Ti₃NiIr₂In₂Ga [Amm2, #38] was studied in DFT (r2SCAN), where its volume-specific absorption cross-section σ_abs/V of a small sphere in H₂O (400–700 nm) equals 10 μm²/μm³ and its volume-specific absorption cross-section σ_abs/V of a small sphere in H₂O (700–1350 nm) equals 2.6 μm²/μm³. Mg3Ir3Si8 [F-43m] was studied in DFT (r2SCAN), where its volume-specific absorption cross-section σ_abs/V of a small sphere in H₂O (400–700 nm) equals 12 μm²/μm³ and its volume-specific absorption cross-section σ_abs/V of a small sphere in H₂O (700–1350 nm) equals 4.0 μm²/μm³. Sc3PdGe3 [C2/m] was studied in DFT (r2SCAN), where its volume-specific absorption cross-section σ_abs/V of a small sphere in H₂O (400–700 nm) equals 14 μm²/μm³ and its volume-specific absorption cross-section σ_abs/V of a small sphere in H₂O (700–1350 nm) equals 6.8 μm²/μm³. Y2Au4InAl3 [P-4m2] was studied in DFT (r2SCAN), where its volume-specific absorption cross-section σ_abs/V of a small sphere in H₂O (400–700 nm) equals 22 μm²/μm³ and its volume-specific absorption cross-section σ_abs/V of a small sphere in H₂O (700–1350 nm) equals 5.9 μm²/μm³. Zr₃Ir [Cmcm, #63] was studied in DFT (r2SCAN), where its volume-specific absorption cross-section σ_abs/V of a small sphere in H₂O (400–700 nm) equals 14 μm²/μm³ and its volume-specific absorption cross-section σ_abs/V of a small sphere in H₂O (700–1350 nm) equals 4.0 μm²/μm³. ZrNiCuAl [F-43m] was studied in DFT (r2SCAN), where its volume-specific absorption cross-section σ_abs/V of a small sphere in H₂O (400–700 nm) equals 13 μm²/μm³ and its volume-specific absorption cross-section σ_abs/V of a small sphere in H₂O (700–1350 nm) equals 5.9 μm²/μm³. MgNi₂Cu₃ [P6/mmm, #191] was studied in DFT (r2SCAN), where its volume-specific absorption cross-section σ_abs/V of a small sphere in H₂O (400–700 nm) equals 18 μm²/μm³ and its volume-specific absorption cross-section σ_abs/V of a small sphere in H₂O (700–1350 nm) equals 5.8 μm²/μm³. Ca2MgCu4Ga3 [P-4m2] was studied in DFT (r2SCAN), where its volume-specific absorption cross-section σ_abs/V of a small sphere in H₂O (400–700 nm) equals 32 μm²/μm³ and its volume-specific absorption cross-section σ_abs/V of a small sphere in H₂O (700–1350 nm) equals 3.3 μm²/μm³. Within DFT (r2SCAN), YMgIrPd [F4̄3m, #216] is found to have a volume-specific absorption cross-section σ_abs/V of a small sphere in H₂O (400–700 nm) of 28 μm²/μm³ and a volume-specific absorption cross-section σ_abs/V of a small sphere in H₂O (700–1350 nm) of 3.4 μm²/μm³. ZrTa2Mo [Immm] was studied in DFT (r2SCAN), where its volume-specific absorption cross-section σ_abs/V of a small sphere in H₂O (400–700 nm) equals 13 μm²/μm³ and its volume-specific absorption cross-section σ_abs/V of a small sphere in H₂O (700–1350 nm) equals 4.9 μm²/μm³. Within DFT (r2SCAN), MgB [R3̄m, #166] is found to have a volume-specific absorption cross-section σ_abs/V of a small sphere in H₂O (400–700 nm) of 27 μm²/μm³ and a volume-specific absorption cross-section σ_abs/V of a small sphere in H₂O (700–1350 nm) of 4.4 μm²/μm³. Within DFT (r2SCAN), CaPd₄Pt₂ [I4/mmm, #139] is found to have a volume-specific absorption cross-section σ_abs/V of a small sphere in H₂O (400–700 nm) of 19 μm²/μm³ and a volume-specific absorption cross-section σ_abs/V of a small sphere in H₂O (700–1350 nm) of 5.2 μm²/μm³. LiHoSn [P63mc] was studied in DFT (r2SCAN), where its volume-specific absorption cross-section σ_abs/V of a small sphere in H₂O (400–700 nm) equals 18 μm²/μm³ and its volume-specific absorption cross-section σ_abs/V of a small sphere in H₂O (700–1350 nm) equals 4.0 μm²/μm³. Ca₃Cu₂Ge₄ [C2/m, #12] was studied in DFT (r2SCAN), where its volume-specific absorption cross-section σ_abs/V of a small sphere in H₂O (400–700 nm) equals 12 μm²/μm³ and its volume-specific absorption cross-section σ_abs/V of a small sphere in H₂O (700–1350 nm) equals 7.0 μm²/μm³. Co2IrSb6 [P-31m] was studied in DFT (r2SCAN), where its volume-specific absorption cross-section σ_abs/V of a small sphere in H₂O (400–700 nm) equals 8.0 μm²/μm³ and its volume-specific absorption cross-section σ_abs/V of a small sphere in H₂O (700–1350 nm) equals 5.0 μm²/μm³. Ca₃Au₂ [P4/mbm, #127] was studied in DFT (r2SCAN), where its volume-specific absorption cross-section σ_abs/V of a small sphere in H₂O (400–700 nm) equals 50 μm²/μm³ and its volume-specific absorption cross-section σ_abs/V of a small sphere in H₂O (700–1350 nm) equals 4.8 μm²/μm³. CaY2Pd9 [P4/mmm] was studied in DFT (r2SCAN), where its volume-specific absorption cross-section σ_abs/V of a small sphere in H₂O (400–700 nm) equals 11 μm²/μm³ and its volume-specific absorption cross-section σ_abs/V of a small sphere in H₂O (700–1350 nm) equals 6.7 μm²/μm³. Within DFT (r2SCAN), ordered ScSe₀.₇₅S₀.₂₅ [Cmmm, #65] is found to have a volume-specific absorption cross-section σ_abs/V of a small sphere in H₂O (400–700 nm) of 36 μm²/μm³ and a volume-specific absorption cross-section σ_abs/V of a small sphere in H₂O (700–1350 nm) of 8.2 μm²/μm³. Within DFT (r2SCAN), NbFe [Pm3̄m, #221] is found to have a volume-specific absorption cross-section σ_abs/V of a small sphere in H₂O (400–700 nm) of 11 μm²/μm³ and a volume-specific absorption cross-section σ_abs/V of a small sphere in H₂O (700–1350 nm) of 4.1 μm²/μm³. Within DFT (r2SCAN), Zr₃RuB₇ [Cmcm, #63] is found to have a volume-specific absorption cross-section σ_abs/V of a small sphere in H₂O (400–700 nm) of 13 μm²/μm³ and a volume-specific absorption cross-section σ_abs/V of a small sphere in H₂O (700–1350 nm) of 5.9 μm²/μm³. Within DFT (r2SCAN), Mg₄NbPt₅ [P4/mmm, #123] is found to have a volume-specific absorption cross-section σ_abs/V of a small sphere in H₂O (400–700 nm) of 18 μm²/μm³ and a volume-specific absorption cross-section σ_abs/V of a small sphere in H₂O (700–1350 nm) of 3.8 μm²/μm³. Ba₆Ag₅Ga [Immm, #71] was studied in DFT (r2SCAN), where its volume-specific absorption cross-section σ_abs/V of a small sphere in H₂O (400–700 nm) equals 24 μm²/μm³ and its volume-specific absorption cross-section σ_abs/V of a small sphere in H₂O (700–1350 nm) equals 14 μm²/μm³. ZrPtAl [P6̄2c, #190] was studied in DFT (r2SCAN), where its volume-specific absorption cross-section σ_abs/V of a small sphere in H₂O (400–700 nm) equals 14 μm²/μm³ and its volume-specific absorption cross-section σ_abs/V of a small sphere in H₂O (700–1350 nm) equals 3.6 μm²/μm³. Within DFT (r2SCAN), SrAu₆Al [R3̄m, #166] is found to have a volume-specific absorption cross-section σ_abs/V of a small sphere in H₂O (400–700 nm) of 21 μm²/μm³ and a volume-specific absorption cross-section σ_abs/V of a small sphere in H₂O (700–1350 nm) of 4.6 μm²/μm³. Within DFT (r2SCAN), Hf₄GaGe₇ [I4̄m2, #119] is found to have a volume-specific absorption cross-section σ_abs/V of a small sphere in H₂O (400–700 nm) of 9.9 μm²/μm³ and a volume-specific absorption cross-section σ_abs/V of a small sphere in H₂O (700–1350 nm) of 3.3 μm²/μm³. TaCr₃Ga₂C₂ [P3m1, #156] was studied in DFT (r2SCAN), where its volume-specific absorption cross-section σ_abs/V of a small sphere in H₂O (400–700 nm) equals 12 μm²/μm³ and its volume-specific absorption cross-section σ_abs/V of a small sphere in H₂O (700–1350 nm) equals 4.7 μm²/μm³. MgNi₃B₂ [P6₄22, #181] was studied in DFT (r2SCAN), where its volume-specific absorption cross-section σ_abs/V of a small sphere in H₂O (400–700 nm) equals 18 μm²/μm³ and its volume-specific absorption cross-section σ_abs/V of a small sphere in H₂O (700–1350 nm) equals 5.6 μm²/μm³. Sc4Rh2Ag [R-3m] was studied in DFT (r2SCAN), where its volume-specific absorption cross-section σ_abs/V of a small sphere in H₂O (400–700 nm) equals 19 μm²/μm³ and its volume-specific absorption cross-section σ_abs/V of a small sphere in H₂O (700–1350 nm) equals 6.3 μm²/μm³. CaYMg14 [P4/mmm] was studied in DFT (r2SCAN), where its volume-specific absorption cross-section σ_abs/V of a small sphere in H₂O (400–700 nm) equals 13 μm²/μm³ and its volume-specific absorption cross-section σ_abs/V of a small sphere in H₂O (700–1350 nm) equals 2.2 μm²/μm³. Within DFT (r2SCAN), Y3Ni2 [R-3] is found to have a volume-specific absorption cross-section σ_abs/V of a small sphere in H₂O (400–700 nm) of 17 μm²/μm³ and a volume-specific absorption cross-section σ_abs/V of a small sphere in H₂O (700–1350 nm) of 5.2 μm²/μm³. Pd₃Zn₃Al [R3̄m, #166] was studied in DFT (r2SCAN), where its volume-specific absorption cross-section σ_abs/V of a small sphere in H₂O (400–700 nm) equals 35 μm²/μm³ and its volume-specific absorption cross-section σ_abs/V of a small sphere in H₂O (700–1350 nm) equals 2.6 μm²/μm³. Within DFT (r2SCAN), Y₂Mg₃Ag₄ [P3̄m1, #164] is found to have a volume-specific absorption cross-section σ_abs/V of a small sphere in H₂O (400–700 nm) of 28 μm²/μm³ and a volume-specific absorption cross-section σ_abs/V of a small sphere in H₂O (700–1350 nm) of 5.0 μm²/μm³.